DFT results

Formula; Space group; System; observed; Functional; Remark; Result
Ba2CaOsO6; Fm-3m; -; -; HSE; -; largest local spin magnetic moment μ_spin 1.500 μB
(110) antifluorite magnesium stannide surface; -; film thickness 11.9 Å; -; GGA-PBEsol; doubtful; density of states within about 0.2 eV of the Fermi energy 0.061 states/eV per atom
GeBiSbTe4; R3m; nanosheet, 2 ML; bulk GeBiSbTe4 (trigonal, R-3m): band gap 0.2 eV; rev-vdW-DF2; -; calculated bandgap energy 0.49 eV
wurtzite GaN; P63mc; neutral Cu interstitial, 36-atom cell; undoped GaN (P63mc): band gap 3.4 eV (bulk); GGA-PBEsol; -; "calculated maximum bandgap in the neighbourhood of the Fermi energy 1.234 eV; calculated E_LUMO − E_HOMO 0.000 eV"
(001) thorium digermanide surface; Cmcm; film thickness 9.9 Å; -; r²SCAN; doubtful; density of states within about 0.2 eV of the Fermi energy 0.480 states/eV per atom
SnPbSi4C5Ge; Pm; -; -; AM05; doubtful; density of states within about 0.4 eV of the Fermi energy 0.132 states/eV per atom
(100) Y2Si3N4O3 surface; P-421m; film thickness 11.5 Å; -; LAK; -; valence band maximum below the vacuum level 4.72 eV
TiPt2TeSSe4; -; nanosheet; -; PET-OMat-S (machine-learned potential); -; E_mix (reference: TiPt2S2Se4 and TiPt2Te2Se4 sheets of the same type) 42.22 meV/atom
CdTeMoO6; P-421m; nanosheet, layer count 1; bulk CdTeMoO6 (tetragonal, P-421m): band gap 3.59 eV; TPSS; -; calculated minimum direct energy gap 3.391 eV
BiSb3Te6; Cm; nanosheet, 2 ML; -; PBE+D3(BJ); -; cleavage energy 0.46 J/m2
ScVS2Se2; P3m1; As incorporated on the S sublattice (next to 3 V), on 1 of 8 sublattice sites; -; r²SCAN; -; density of states within about 0.4 eV of the Fermi energy 0.477 states/eV per atom
Mo4Se3Te5; Pm; Bi substituting for Mo (site 3 of 4), 1 in 8; -; GGA-PBE; -; density of states within about 0.4 eV of the Fermi energy 0.458 states/eV per atom
ScAuGe; P63mc; neutral Sc on the Ge site, 36-atom simulation cell; -; DFT-LDA; doubtful: the average over energy may be far from the value at the Fermi level itself, and can even change the other way; density of states within about 0.4 eV of the Fermi energy 0.313 states/eV per atom
(0001) V2Mn surface; P-3m1; film thickness 5.2 Å; -; DFT-LDA; doubtful: it includes the strain energy of another functional's geometry; γ_surf 3.30 J/m2
(111) fluorite-type platinum dialuminide surface; Fm-3m; film thickness 6.8 Å; -; PW91; -; work function φ 4.15 eV
SrPd3O4; Pm-3n; neutral Sr on the Pd site, 32-atom simulation cell; -; GGA-PBEsol; -; density of states within about 0.4 eV of the Fermi energy 0.192 states/eV per atom